Simulation summary

Ge(110), with one H on each top Ge atom, etch step (*Ge)(*GeH)2GeF + HF(g) → (*GeH)2GeF2 + *GeH (HF breaking the Ge-Ge back bond), 1.36 nm² cell
functional: r2SCAN+rVV10
Ge-F distance at the transition state (a bond that the reaction forms): 2.10 Å
Ge-H distance at the transition state (a bond that the reaction forms): 2.02 Å
scissile F–H bond length in the transition structure: 1.02 Å
scissile Ge–Ge bond length in the transition-state geometry: 3.24 Å